First-principles data

With MACE-MPA-0+D3(BJ) (machine-learned potential), we obtain for In4AlGaTe2Se4 (Cm) a Hill shear modulus of 14.63 GPa, an aggregate Young's modulus Y (VRH) of 37.31 GPa, a highest zone-center phonon frequency of the computed cell of 317.0 cm^-1, a mixing enthalpy with respect to Cm In₂GaTeSe₂ and Cm In₂AlTeSe₂ of 3.942 meV per atom and a VRH Poisson's ratio of 0.275.
With r2SCAN, we obtain for trigonal Cu₂GeSe₃ (copper germanium selenide) (P31m) a density of states N(E) averaged over approximately EF ± 0.4 eV of 0.441 states/eV per atom.
Calculations on a tetragonal Zn₅S₂SeTe₂(100) slab (I-4m2) (4.0 Å thick layer) with HSE06 yield a calculated VBM–CBM gap of 2.63 eV.
With LDA, we obtain for the Pb_Hg defect in cinnabar (mercury sulfide) (1 in every 12 substituted) (remark: doubtful: it includes the strain energy of another functional's geometry) a substitutional energy of -0.44 eV.